Calculated properties

transition-state theory on rev-vdW-DF2//r²SCAN+rVV10 predicts that C6H6 adsorbed on methylated amorphous SiO2 (a model of SiOCH), with 2.8 Si-CH3 and 1.4 OH per nm² (1.45 nm² cell) (remark: not checked against measurements; one patch of a glass that a learned potential made; the slab may have a lower form) has an Arrhenius activation energy of molecular desorption at 250 °C of 0.42 eV, a common logarithm of k_des in s⁻¹ for the molecularly adsorbed species leaving intact at 150 °C of 10.0, a common logarithm of k_des in s⁻¹ for the molecularly adsorbed species leaving intact at 250 °C of 11.0, a common logarithm of k_des in s⁻¹ for the molecularly adsorbed species leaving intact at 350 °C of 11.6 and a common logarithm of k_des in s⁻¹ for the molecularly adsorbed species leaving intact at 450 °C of 12.1.